Benchmark for TmH3 (P63/mmc)

Lattice constant c: expt.: 6.489 Å (LaF3 type (tysonite)) | calculated: DFT-PBEsol 6.403 Å
Lattice constant a: expt.: 3.599 Å (LaF3 type (tysonite)) | calculated: DFT-PBEsol 3.561 Å